Calculated properties

At the HSE06 level, La3AlO6 (Cmc21) shows a heat of formation of -3.47 eV/atom.
At the r2SCAN level, Zn2GeSiAs4 (I-4) shows a magnetization M of 0.00 μB per atom.
According to r2SCAN, scandium polonide (Fm-3m) has a signed spin polarisation of the current (majority +, minority −) of 0.00 %, an ωp,min over all directions of 3.79 eV, a ħω_p (largest principal component) of 3.79 eV, a ρλ of 15.6 10⁻¹⁶ Ω m², a ρ0λ along the optimal transport axis of 15.6 10⁻¹⁶ Ω m² and a resistivity times electron mean free path along the axis where the product is largest of 15.6 10⁻¹⁶ Ω m².
According to r2SCAN, thorium nitride fluoride (R-3m) has a heat of formation of -3.13 eV/atom.
According to r2SCAN+rVV10, LiSrBeSi (Cmcm) has a magnetization M of 0.00 μB per atom.
At the r2SCAN+rVV10 level, the (012) surface of WMoO2S2 (Pmc21) (remark: may be polar) shows an E_surf of 1.30 J/m².
At the r2SCAN level, the (110) brownmillerite Sr2Fe2O5 surface (Ima2) shows an E_surf of 1.15 J/m².
At the r2SCAN level, InSnTaO6 (P312) shows a bulk modulus B of 224 GPa.
According to HSE06, CsCN3 (P-1) has a static dielectric constant of 5.1.
According to r2SCAN, PrAc2RhO7 (Cmcm) has a heat of formation of -2.72 eV/atom.
At the r2SCAN level, ScCoSi (Pnma) shows a ρ_calc of 5.03 g/cc, a formation energy with respect to competing phases of -58 meV per atom, an atomisation energy per atom of 5.25 eV/atom and a density of states at the Fermi energy of 0.32 per eV per atom.
At the HSE06 level, Ca2HgSe3 (P-3m1) shows a computed energy gap of 2.01 eV.
According to the RPA on formation and cohesion (on r2SCAN's orbitals), Na3Pd (Pnma) has a RPA energy of formation ΔEf of -0.04 eV/atom and an E_coh (RPA) of 1.69 eV/atom.
According to r2SCAN+U, CrB4O6N (F-43m) (temperature: 300, grain: 20) has a four-phonon contribution to the total scattering rate of heat-carrying phonons at 300 K (BTE, r2SCAN+U) of 3.1 % and a Λ50 (r2SCAN+U phonon BTE, 300 K) of 265.0 nm.
According to r2SCAN+rVV10, the (11-20) CdI surface (R3m) has an E_surf of 0.28 J/m².
According to r2SCAN, the (101) surface of GaAlTiO5 (Amm2) has an E_surf of 0.96 J/m².